First-principles data

We ran r²SCAN on orthorhombic V3Pd5Cu (space group Imm2, orthorhombic) and found that its shear modulus μ is 76 GPa and its E-modulus is 198 GPa.
When triclinic ScCrTaO7 (space group P1, triclinic) is calculated with r2SCAN+rVV10, the formation energy is -2.78 eV per atom.
We ran r²SCAN on monoclinic MnFeSi2 (space group P2_1, monoclinic) (no spin) and found that its density is 6.38 g/cm^3, its cohesive energy (E_coh) is 4.54 eV per atom and its DOS at E_F is 0.932 per eV per atom.
When monoclinic Cu5InO4 (space group P2_1/c, monoclinic) is calculated with r²SCAN, the density is 6.25 g/cm^3, the ΔE vs. competing phases is 64 meV/atom and the cohesive energy (E_coh) is 4.11 eV per atom.
We ran r2SCAN+U on triclinic Ni2MoO6 (space group P1, triclinic) and found that its formation energy is -1.18 eV per atom.
When monoclinic Ta2WCo5B2 (space group C2/m, monoclinic) is calculated with a learned potential, on a structure that the potential relaxed and DFT didn't, the volume of the MLFF-optimized structure without DFT optimization is 11.21 A^3/atom, the formation energy from a machine-learning potential on its own relaxed structure without DFT relaxation is -0.274 eV per atom and the energy relative to competing phases from a machine-learning potential, on a geometry optimized with the potential but not with DFT is 101 meV/atom.
When monoclinic Mg2Ga2O5 (space group C2, monoclinic) is calculated with r²SCAN, the density is 4.98 g/cm^3, the ΔE vs. competing phases is 24 meV/atom and the cohesive energy (E_coh) is 5.09 eV per atom.
We ran r2SCAN+rVV10 on TlGeSe (space group R-3m) and found that its formation energy is -0.13 eV per atom.
We ran r²SCAN on monoclinic AgRuTaO5 (space group P2_1/c, monoclinic) and found that its largest local moment is 1.16 Bohr magnetons.
We ran r2SCAN+U on rhombohedral YCu3CrTc3O12 (space group R-3, rhombohedral) and found that its formation energy is -1.84 eV per atom.
When hexagonal CuMgNiCoSe4 (space group P6_3/mmc, hexagonal) is calculated with r2SCAN+rVV10, the mean atomic volume is 17.4 A^3/atom.
We ran r²SCAN on the (101) surface of Mn4Ir3Al4 (space group P4/mmm) and found that its surface energy σ is 1.84 J/m².
We ran r²SCAN on monoclinic YIrO4 (space group Pc, monoclinic) and found that its largest local moment is 0.68 Bohr magnetons, its net magnetization is 0.00 T and its E(lowest non-FM order) − E(FM) is -27.1 meV per magnetic atom.
We ran r²SCAN on a (111)-oriented surface of orthorhombic ZrTaN3 (space group Ibca, orthorhombic) and found that its surface energy σ is 1.28 J/m².
We ran HSE on BeCN2 (space group Cc) and found that its theoretical E_g is 4.92 eV.
When monoclinic Zn2HfO4 (space group Pc, monoclinic) is calculated with r²SCAN, the formation energy is -2.52 eV per atom.
When a (001)-oriented surface of orthorhombic VCrGaN (space group Pnma, orthorhombic) is calculated with r²SCAN, the surface energy σ is 1.54 J/m².
When rhombohedral Ni2Fe10O15(SeO3)2 (space group R32, rhombohedral) is calculated with r2SCAN+U+rVV10, the theoretical lowest direct bandgap is 2.47 eV.
When CoFe3Sc3SnO12 (space group P63mc) is calculated with r2SCAN+U (remark: the magnetic order is undecided), the largest local moment is 3.83 Bohr magnetons and the net magnetization is 0.00 T.
When K2ReCl2F4 (space group C2/m) is calculated with r²SCAN, the formation energy is -2.35 eV per atom.
We ran r²SCAN on Ta6Si (space group Cmmm) and found that its density is 15.04 g/cm^3, its cohesive energy (E_coh) is 7.58 eV per atom and its DOS at E_F is 0.938 per eV per atom.
When rhombohedral HfSnF6 (space group R-3, rhombohedral) is calculated with r²SCAN, the density is 4.18 g/cm^3, the ΔE vs. competing phases is 74 meV/atom and the cohesive energy (E_coh) is 5.24 eV per atom.
We ran r²SCAN on tetragonal Ti3CrC (space group P4/mmm, tetragonal) and found that its density is 4.92 g/cm^3, its ΔE vs. competing phases is 139 meV/atom, its cohesive energy (E_coh) is 5.34 eV per atom and its DOS at E_F is 0.63 per eV per atom.
We ran HSEsol on orthorhombic KNa2Sb (space group Pmmn, orthorhombic) and found that its formation energy is -0.49 eV per atom.